Task: estimate the r2SCAN+rVV10 result for MnHfBr6 (R3).
Answer: E_form -1.5 eV per atom

Q: What does DFT-r2SCAN give for trirutile Ta2VO6?
A: The E_form is -3.0 eV per atom.

Q: What does DFT-r2SCAN give for ordered In0.75Ga1.25O3 (Ia-3d)?
A: The E_form is -2.0 eV per atom.

Task: estimate the DFT-r2SCAN result for Mn3Al2B2 (Cmmm) (no spin).
Answer: E_form -0.2 eV per atom

Task: estimate the r2SCAN+rVV10 result for BiInO4 (bismuth indium oxide) (Cmmm).
Answer: E_form -1.4 eV per atom

Task: estimate the DFT-r2SCAN result for the Pr-Pd-Pb compound PrPdPb (P-62m).
Answer: E_form -0.8 eV per atom

Q: What does r2SCAN+rVV10 give for the Li-Rh-In compound LiRhIn4 (I4/mcm)?
A: The E_form is -0.3 eV per atom.

Task: estimate the r2SCAN+rVV10 result for Mn5Si3-type Y5Si3.
Answer: E_form -0.8 eV per atom

Task: estimate the r2SCAN+rVV10 result for Cu3 Ga3 Se2 Te4 (C2).
Answer: E_form -0.4 eV per atom

Q: What does DFT-r2SCAN give for perovskite NdNiO3 (Pnma)?
A: The E_form is -2.5 eV per atom.

Task: estimate the r2SCAN+rVV10 result for Ca2CdSe3 (calcium cadmium selenide) (P3m1).
Answer: E_form -1.5 eV per atom

Q: What does r2SCAN+rVV10 give for LiLa(CN2)2 (P21/m)?
A: The E_form is -0.9 eV per atom.

Task: estimate the DFT-r2SCAN result for the Er-Pd-Al compound Er2Pd3Al9 (Cmcm).
Answer: E_form -0.7 eV per atom

Q: What does r2SCANh give for Mn5O8 (C2/m)?
A: The E_form is -2.0 eV per atom.

Task: estimate the optB86b-vdW result for NbTe3 (niobium telluride) (Cmcm).
Answer: E_form -0.4 eV per atom

Task: estimate the DFT-r2SCAN result for RbBaAg2Te4 (rubidium barium silver telluride) (Cmcm) (non-spin-polarized).
Answer: E_form -0.9 eV per atom

Q: What does DFT-r2SCAN give for the Sc-Ni-Ga compound ScNi3Ga2 (P-3m1)?
A: The E_form is -0.5 eV per atom.

Task: estimate the DFT-r2SCAN result for Mg2HfS4 (magnesium hafnium sulfide) (Cmmm) (non-spin-polarized).
Answer: E_form -1.7 eV per atom

Q: What does rev-vdW-DF2 give for chalcopyrite BeSiAs2 (I-42d)?
A: The E_form is -0.2 eV per atom.

Task: estimate the r2SCAN+rVV10 result for the Sr-Au-Ga compound SrAuGa (Pnma).
Answer: E_form -0.7 eV per atom

Q: What does DFT-r2SCAN give for 211 MAX phase Ti2AlC?
A: The E_form is -0.8 eV per atom.

Task: estimate the DFT-r2SCAN result for the Sr-Pt-Ga compound Sr3Pt2Ga (Cmcm).
Answer: E_form -0.8 eV per atom

Task: estimate the DFT-r2SCAN result for the Cu-Ag compound Cu7Ag (P4/mmm).
Answer: E_form 0.1 eV per atom

Q: What does DFT-HSE06 give for Ga2VO4 (gallium vanadium oxide) (Imma)?
A: The E_form is -2.1 eV per atom.